Calculated properties

zinc blende Ge₀.₅Si₀.₅, Cr substituting for Ge, ordered structure, charge state -1, 3 unpaired electrons
functional: DFT (r2SCAN)
remark: rough, as its electronic state depends on the k-points
radial distance R of the 3 nearest Si atoms from Cr: 2.40 Å
longitudinal force constant ΦL(Cr–Si) for the 3 Si atoms nearest to Cr: 7.4 eV/Å²
interatomic distance r(Cr–Si) to the 4th closest Si atom: 2.41 Å
k_stretch(Cr–Si) for the 4th nearest Si: 8.0 eV/Å²